First-principles data

According to scalar-relativistic MP2, an isolated pair of neutral Sn and Ir atoms (lowest electronic state found, relative to the separate atoms) (remark: not checked against measurements; lacks spin-orbit coupling, which matters here) has an interatomic potential energy U(r) at r = 1.1 Å of 195.1 eV, an interatomic potential energy U(r) at r = 1.2 Å of 125.4 eV, an interatomic potential energy U(r) at r = 1.3 Å of 80.46 eV, an interatomic potential energy U(r) at r = 1.4 Å of 50.24 eV, an interatomic potential energy U(r) at r = 1.5 Å of 30.50 eV and an interatomic potential energy U(r) at r = 1.6 Å of 17.70 eV.
At the scalar-relativistic Hartree-Fock level, an isolated pair of neutral Ar and Sr atoms (lowest electronic state found, relative to the separate atoms) (remark: not checked against measurements) shows an interatomic potential energy U(r) at r = 1.2 Å of 73.51 eV, an interatomic potential energy U(r) at r = 1.3 Å of 53.37 eV, an interatomic potential energy U(r) at r = 1.4 Å of 38.73 eV, an interatomic potential energy U(r) at r = 1.5 Å of 28.27 eV, an interatomic potential energy U(r) at r = 1.6 Å of 20.64 eV and an interatomic potential energy U(r) at r = 1.8 Å of 10.93 eV.
At the scalar-relativistic Hartree-Fock level, an isolated pair of neutral Ge and Bi atoms (lowest electronic state found, relative to the separate atoms) (remark: not checked against measurements) shows an interatomic potential energy U(r) at r = 0.35 Å of 9182.4 eV, an interatomic potential energy U(r) at r = 0.4 Å of 6348.6 eV, an interatomic potential energy U(r) at r = 0.45 Å of 4495.0 eV, an interatomic potential energy U(r) at r = 0.5 Å of 3208.8 eV, an interatomic potential energy U(r) at r = 0.6 Å of 1712.0 eV and an interatomic potential energy U(r) at r = 0.7 Å of 989.4 eV.
According to scalar-relativistic MP2, an isolated B⁰–Cl⁰ atom pair (lowest electronic state found, relative to the separate atoms) (remark: not checked against measurements) has an interatomic potential energy U(r) at r = 1.3 Å of -1.276 eV and an interatomic potential energy U(r) at r = 1.4 Å of -3.540 eV.
At the scalar-relativistic r²SCAN level, an isolated Fe⁰–Rh⁰ atom pair (lowest electronic state found, relative to the separate atoms) (remark: not checked against measurements) shows an interatomic potential energy U(r) at r = 1.2 Å of 36.88 eV, an interatomic potential energy U(r) at r = 1.3 Å of 21.30 eV, an interatomic potential energy U(r) at r = 1.4 Å of 11.93 eV, an interatomic potential energy U(r) at r = 1.5 Å of 5.775 eV, an interatomic potential energy U(r) at r = 1.6 Å of 2.093 eV and an interatomic potential energy U(r) at r = 1.8 Å of -1.751 eV.
According to scalar-relativistic ωB97M-V, an isolated pair of neutral Ne and Ru atoms (lowest electronic state found, relative to the separate atoms) (remark: not checked against measurements) has an interatomic potential energy U(r) at r = 1.8 Å of 2.399 eV, an interatomic potential energy U(r) at r = 2 Å of 1.189 eV, an interatomic potential energy U(r) at r = 2.2 Å of 0.571 eV, an interatomic potential energy U(r) at r = 2.4 Å of 0.289 eV, an interatomic potential energy U(r) at r = 2.6 Å of 0.153 eV and an interatomic potential energy U(r) at r = 2.8 Å of 0.083 eV.
At the scalar-relativistic MP2 level, an isolated He⁰–Tl⁰ atom pair (lowest electronic state found, relative to the separate atoms) (remark: not checked against measurements) shows an interatomic potential energy U(r) at r = 0.1 Å of 9835.8 eV, an interatomic potential energy U(r) at r = 0.125 Å of 6694.0 eV, an interatomic potential energy U(r) at r = 0.15 Å of 4757.8 eV, an interatomic potential energy U(r) at r = 0.2 Å of 2643.4 eV, an interatomic potential energy U(r) at r = 0.25 Å of 1632.6 eV and an interatomic potential energy U(r) at r = 0.3 Å of 1084.2 eV.
According to scalar-relativistic LDA, an isolated La⁰–Tl⁰ atom pair (lowest electronic state found, relative to the separate atoms) (remark: not checked against measurements) has an interatomic potential energy U(r) at r = 0.9 Å of 578.3 eV, an interatomic potential energy U(r) at r = 1 Å of 364.0 eV and an interatomic potential energy U(r) at r = 1.1 Å of 232.3 eV.